Formula & Symmetry & System & Method & Remark & Result \\
\hline
Ruddlesden-Popper Ba$_{2}$ZrO$_{4}$ & I4/mmm, #139 & +2% uniaxial strain along [100], other dimensions held & r²SCAN & doubtful: two programs disagree under PBEsol & shortest distance from Ba to its first shell of neighbours 2.642 Å \\
Ba2BiSbO6 & R-3 & +2% biaxial strain in the (0001) plane, other dimensions held & r²SCAN & doubtful: two programs disagree under PBEsol & shortest distance from Ba to its first shell of neighbours 2.824 Å; longest distance from Ba to its first shell of neighbours 2.824 Å \\